- monoclinic Bi₅SbTe₉ (space group Cm), neutral Te monovacancy (V(Te)) (site 2 of 6), 30 atoms per supercell, pure elements as reference: PBE+D3(BJ) formation energy 1.96 eV
- Hf2TiSe6 (space group C2/m), neutral Ti-on-Hf antisite, 27-atom cell, from the pure elements: SevenNet-0 (machine-learned potential) (remark: doubtful: it includes the strain energy of another functional's geometry) formation energy 0.63 eV
- orthorhombic CoNi₃Si₈ (cobalt nickel silicide) (space group Cmmm), neutral Ni monovacancy (V(Ni)) (site 1 of 2), 24 atoms per supercell, pure elements as reference: PET-OMat-S (machine-learned potential) formation energy 2.74 eV
- CsCl-type RuAl, neutral Ru monovacancy (V(Ru)), supercell of 32 atoms, under ruthenium-rich conditions: DFT-PBEsol formation energy 1.70 eV
- Bi3SbSTe5 (space group P1), neutral Bi vacancy (site 3 of 3), 30-atom cell, from the pure elements: SevenNet-0+D3(BJ) (machine-learned potential) formation energy 1.33 eV
- monoclinic Y₂Sc₂InN₅ (yttrium scandium indium nitride) (space group C2/m), neutral Sc antisite on the Y site (Sc(Y)), 30 atoms per supercell, pure elements as reference: PET-OMat-S (machine-learned potential) formation energy -0.25 eV
- rhombohedral ZnSnN₂ (zinc tin nitride) (space group R3m), neutral N monovacancy (V(N)) (next to 1 Sn and 3 Zn), 28 atoms per supercell, pure elements as reference: RPBE (remark: doubtful: it includes the strain energy of another functional's geometry) formation energy 0.02 eV
- tr6-CaSi₂, neutral Si self-interstitial (Siᵢ), supercell of 24 atoms, under calcium-rich conditions: DFT-PBEsol formation energy 2.51 eV
- monoclinic SnGe₂Si₇ (space group Cm), neutral F interstitial (Fᵢ), 30 atoms per supercell, pure elements as reference: SevenNet-l3i5 (machine-learned potential) formation energy -2.06 eV
- orthorhombic CoNi₄Si₁₀ (cobalt nickel silicide) (space group Immm), neutral Ni monovacancy (V(Ni)) (site 1 of 2), 30 atoms per supercell, pure elements as reference: PET-OMat-S (machine-learned potential) formation energy 2.51 eV
- rhombohedral ScInN₂ (scandium indium nitride) (space group R3̄m), neutral N monovacancy (V(N)), 28 atoms per supercell, pure elements as reference: PET-OMat-S (machine-learned potential) formation energy 2.27 eV
- rhombohedral ScAl₃O₆ (scandium aluminum oxide) (space group R3), neutral Sc antisite on the Al site (Sc(Al)) (site 1 of 3), 40 atoms per supercell, pure elements as reference: DFT-PBE formation energy -0.60 eV